First-principles data

Task: estimate the PBEsol result for PdCaCl5 in C2/c, monoclinic.
Answer: lowest optical-branch frequency at the BZ center (negative for an imaginary mode) -64.99 cm-1

Task: estimate the PET-MAD-S 1.6 (machine-learned potential) result for ordered Cd0.2Hg0.8S0.2Te0.8 in Imm2, orthorhombic.
Answer: formation energy per atom -0.29 eV atom⁻¹

Task: estimate the PBEsol result for WNb3Ta4 in P4/mmm, tetragonal.
Answer: lowest optical-branch frequency at the BZ center (negative for an imaginary mode) 40.68 cm-1, basal-plane resistivity due to electron-phonon scattering at room temperature 13.51 μΩ cm, ρph(300 K) along c 19.29 μΩ cm, electron-phonon interaction constant lambda 0.859 and electron mean free path at room temperature 3.793 nm

Task: estimate the HSE12s result for AgRuMo in I4mm, tetragonal.
Answer: calculated VBM–CBM gap 0.00 eV

Task: estimate the PBEsol result for GaAgSTe in Cc, monoclinic.
Answer: average volume per atom 25.0 Å3/atom

Q: What does HSEsol give for Zn4MoZr in F-43m, cubic?
A: The average volume per atom is 14.7 Å3/atom.

Task: estimate the PBEsol result for Ga7As4Sb3 in R3m.
Answer: bulk modulus 59 GPa

Q: What does HSE12 give for CaZrCo2 in P4/mmm (remark: doubtful; without LO-TO splitting)?
A: The highest Γ-point phonon frequency is 198 cm-1.

Task: estimate the SevenNet-0 (machine-learned potential) result for RbHI2 in I4/mcm, tetragonal (remark: without LO-TO splitting).
Answer: highest Γ-point phonon frequency 691 cm-1

Q: What does HSE06 give for ordered Mg0.5Cd0.5Se0.25Te0.75 in Fmm2, orthorhombic?
A: The calculated VBM–CBM gap is 2.25 eV.

Task: estimate the MACE-MPA-0 (machine-learned potential) result for Nb8AsP7 in Cmm2.
Answer: formation energy per atom -0.93 eV atom⁻¹

Task: estimate the GLLB-SC result for Ga2InP3 in P3m1, trigonal (-1.6% equibiaxial strain in (0001)).
Answer: calculated lowest direct bandgap 1.898 eV

Task: estimate the r2SCAN result for GaIn5Sb6 in P31m, trigonal.
Answer: lowest optical-branch frequency at the BZ center (negative for an imaginary mode) 33.07 cm-1, isotropic average of the lattice thermal conductivity tensor at room temperature 10.24 W/(m·K), κL (⊥ c, 300 K) 10.17 W/(m·K), κph ∥ c at room temperature 10.39 W/(m·K) and average κL at room temperature (isotopically pure) 10.29 W/(m·K)

Q: What does r2SCAN give for NiRhZr6 in Pm-3, cubic (using the Nb6RhNi cell parameters) (remark: doubtful)?
A: The electron-phonon interaction constant lambda is 1.117 and the electron mean free path at room temperature is 1.510 nm.

Q: What does PBEsol give for MgHg3Se4 in I-42m?
A: The lowest optical-branch frequency at the BZ center (negative for an imaginary mode) is 22.33 cm-1, the isotropic average of the lattice thermal conductivity tensor at room temperature is 0.806 W/(m·K), the κph ∥ c at room temperature is 0.739 W/(m·K) and the average κL at room temperature (isotopically pure) is 0.808 W/(m·K).

Q: What does SOGGA give for Cu2Te2S in C2/m (-3% biaxial strain in the (001) plane)?
A: The average volume per atom is 21.2 Å3/atom.

Q: What does HSE06 give for VTaGe4 in C2/m (at 5 GPa)?
A: The calculated VBM–CBM gap is 0.00 eV.

Q: What does PBEsol give for ZnHg2SeTe2 in Imm2, orthorhombic (uniaxially strained by -1.2% along [100])?
A: The lowest optical-branch frequency at the BZ center (negative for an imaginary mode) is 17.86 cm-1.

Task: estimate the MACE-MPA-0 (machine-learned potential) result for Sr3PtO4 in I4/mmm.
Answer: bulk modulus 91 GPa

Q: What does PBEsol give for Nb3V2Cr in Cmmm (+3.6% biaxial strain in the (001) plane) (remark: without LO-TO splitting)?
A: The highest Γ-point phonon frequency is 257 cm-1.

Q: What does HSE06 give for Ag4Mg2EuSr5 in I4/mmm, tetragonal?
A: The average volume per atom is 32.9 Å3/atom.

Task: estimate the r2SCAN result for Al3NPAs in Imm2 (at 5 GPa).
Answer: average volume per atom 16.3 Å3/atom

Q: What does r2SCAN give for ZnAgMg2Ba in I4mm, tetragonal?
A: The average DOS within approximately ±0.2 eV of the Fermi level is 0.685 states/eV per atom, the Drude plasma energy ħω_p averaged over directions is 4.959 eV, the intraband plasma frequency ωp (E ∥ ab) is 5.118 eV, the bare c-axis plasma frequency ωp,c is 4.624 eV, the direction-averaged ρλ is 13.39 10⁻¹⁶ Ω m² and the resistivity–mean free path product in the basal plane is 12.35 10⁻¹⁶ Ω m².

Task: estimate the PBEsol result for double perovskite NbScBa2O6 in Fm-3m, cubic.
Answer: formation energy per atom -3.24 eV atom⁻¹

Q: What does LDA give for ICl (iodine chloride) in P2_1/c, monoclinic?
A: The lowest optical-branch frequency at the BZ center (negative for an imaginary mode) is 26.51 cm-1.

Q: What does r2SCAN give for Ti3Bi in Pm-3n?
A: The crystal density is 7.905 g/cc, the mean distance to the closest neighbouring atom is 2.724 Å, the a is 5.291 Å and the average distance from the Ti site to its 14 nearest neighbors is 3.075 Å.

Q: What does PBEsol give for LaPt2Cu2 in P4/mmm?
A: The bulk modulus is 132 GPa.

Task: estimate the PET-OMat-S (machine-learned potential) result for Al4ZrY in F-43m, cubic.
Answer: Hill shear modulus 77.01 GPa, VRH Young's modulus 181.2 GPa, elastic tensor component C11 198.8 GPa, elastic tensor component C12 40.68 GPa, elastic tensor component C44 75.66 GPa and Poisson's ratio νH in the Hill approximation 0.177

Q: What does r2SCAN give for Sn3GaC3N in Pm, monoclinic (remark: without LO-TO splitting)?
A: The highest Γ-point phonon frequency is 700 cm-1.

Q: What does optB88-vdW give for IrNbGe in P-6m2, hexagonal (remark: without LO-TO splitting)?
A: The highest Γ-point phonon frequency is 244 cm-1.

Q: What does HSE06 give for Ta2NbN3 in P-62c (remark: doubtful: it includes the strain energy of another functional's geometry)?
A: The formation energy per atom is -1.30 eV atom⁻¹.

Q: What does HSE06 give for Ni2TaP2 in P-3m1, trigonal (remark: without LO-TO splitting)?
A: The highest Γ-point phonon frequency is 410 cm-1.